Simulation summary

Crystal, System, Functional, Remark, Result
clean AlN(10-10) surface, "reaction Ga(CH3)3(g) → Ga(CH3)2* + CH3* (dissociative adsorption; Ga(CH3)2 goes to the N atom and CH3 to the Al atom) at two top atoms that face each other across a trough (bare Al and bare N), surface cell area 1.23 nm²", ωB97M-V//r2SCAN+rVV10, r2SCAN+rVV10 missed its lab check on barriers; a higher saddle may lie on the way; the saddle covers only a later part of the step; the saddle covers only part of the step; the saddle may be that of another motion, reverse barrier 0.46 eV
near-interface Si dangling-bond defect backed by one Si and two O in SiO2 on Si(111), "1.4 Å into the amorphous SiO2 from interface 1, total charge 0, reaction: Si• + HCl → Si-Cl + H", r2SCAN+rVV10, "one path at one site in one model; the released atom ends up bonded, not free; more than one step, with one saddle converged; not checked against measurements", reverse barrier 1.46 eV
clean (-111) facet of m-ZrO2, "ligand transfer O* + COF2 → O-COF* + F*, which hands F to a top Zr atom (originally bonded to 6 O), surface unit cell of 1.33 nm²", rev-vdW-DF2//r2SCAN+rVV10, not checked against measurements; a higher saddle may lie on the way; a lower path may exist; the ligand ends on another atom; the saddle covers only a later part of the step; the saddle covers only part of the step, reverse barrier 1.25 eV
"Si dangling bond with three O back-bonds near the nitrided SiO2/Si0.75Ge0.25(110) interface, with the Si0.75Ge0.25 strained to Si", "6.1 Å into the amorphous SiO2 from interface 1, total charge 0, reaction: Si• + H2O → Si-OH + H", r2SCAN, "one path at one site in one model; the bonds that change differ from those named; only one step of a longer route, starting from an intermediate; the products have a lower arrangement; not checked against measurements", reverse barrier 0.73 eV
"(2×1) Si(100) with Cl on every dimer atom, one each", "etch step Cl(g) → Cl (on its neighbour Si), with none of the surface's bonds parted (the first reaction of Cl• near the C-Si back bond of (*Si)2(*SiCl)CCl; C in place of the reacting Si atom), surface unit cell of 1.18 nm²", rev-vdW-DF2//r2SCAN+rVV10, r2SCAN+rVV10 missed its lab check on barriers; a structure isn't fully relaxed; another bond may react more easily; its electronic state is in doubt; semilocal DFT tends to lower or remove radicals' barriers; the etchant has already bound at the start; the saddle covers only part of the step; the saddle may be that of another motion, reverse barrier 0.13 eV
α-quartz SiO2(10-10) with 7.6 vicinal silanols per nm², "etch step (*O)SiF3 + HF(g) + H2O(g) → *OH + H2O(g) + SiF4(g) (HF breaking the last Si-O back bond, with H2O as the proton's relay; once the site has reacted with 2 HF), 1.31 nm² supercell", RPBE//r2SCAN+rVV10, r2SCAN+rVV10 missed its lab check on barriers; a higher saddle may lie on the way; a lower path may exist; the saddle covers only a later part of the step; the saddle covers only part of the step, ΔE‡_rev (adsorbed products → TS) 1.49 eV
ordinary Al–O bond near the interface between the Al2O3 film and the As-terminated In0.5Ga0.5As(001) surface, "1.0 Å into the amorphous Al2O3 from interface 1, the upper As-terminated (001) face of In0.5Ga0.5As against Al2O3, total charge 0, reaction: Al-O + NH3 → Al-NH2 + H-O", r2SCAN, one path at one site in one model; the bonds that change differ from those named; an end point may not be fully relaxed; the products have a lower arrangement; not checked against measurements, reverse barrier 0.42 eV; ΔE_rxn 2.43 eV
hydrogen-terminated 4H-SiC(0001) with one Si-H bond per top-layer Si atom, "etch step (*C)SiH3 + H(g) → *C• + SiH4(g) (H• breaking the last Si-C back bond, from the Si side; once the site has reacted with 2 H2), 0.98 nm² supercell", rev-vdW-DF2//r2SCAN+rVV10, r2SCAN+rVV10 missed its lab check on barriers; a lower path may exist; may include the relief of strain in an etched pit; on the hexagonally stacked one of this polytype's two terraces; semilocal DFT tends to lower or remove radicals' barriers, ΔE‡_rev (adsorbed products → TS) 2.27 eV
"unsaturated bond on a Ga atom bonded to three N atoms, close to the interface of SiO2 on the polar faces of Al0.25Ga0.75N", "0.6 Å into the Al0.25Ga0.75N from interface 1, the metal face, (0001), of Al0.25Ga0.75N against SiO2, total charge 0, reaction: among the atoms of Ga• + H2O, a step that breaks Ga-O and O-H and forms Al-O, Ga-H, Ga-O and Ga-O", LC-ωPBE, "one path at one site in one model; a more direct path may be much lower; an end point may not be fully relaxed; may include a change elsewhere in the stack; the end is hardly a minimum; the climb out of an intermediate well exceeds this barrier; more than one step, with one saddle converged; the products have a lower arrangement; no saddle lies above both ends; not checked against measurements", reverse barrier 0.00 eV
near-interfacial In DB backed by one O and two P in the Al2O3/InP(001) heterostructure (In-terminated substrate), "0.4 Å into the InP from interface 2, the lower cation-terminated (001) face of InP against Al2O3, total charge 0, reaction: In-H + H2O → In-OH + H2", RPBE, one path at one site in one model; an end point may not be fully relaxed; not checked against measurements, reverse barrier 1.30 eV
clean InP(110), "etch step *InF + F2(g) → *InF-F + F (on 1 P), where F is shared with In (F2 splitting its F-F bond; once the site has reacted with 1 F2), surface unit cell of 1.47 nm²", ωB97M-V//r2SCAN+rVV10, not checked against measurements; a barrierless path may exist; a higher saddle may lie on the way; a lower path may exist; the saddle covers only a later part of the step; the saddle covers only part of the step, reverse barrier 0.09 eV
Ge dangling bond bonded to two Si atoms and one Ge atom near the interface between SiO2 and fully relaxed Si0.25Ge0.75(001), "0.9 Å into the Si0.25Ge0.75 from interface 1, total charge 0, reaction: Ge• + HF → Ge-F + H", RPBE, "one path at one site in one model; the released atom ends up bonded, not free; an end point may not be fully relaxed; the products have a lower arrangement; not checked against measurements", reverse barrier 0.84 eV; ΔE_rxn 0.30 eV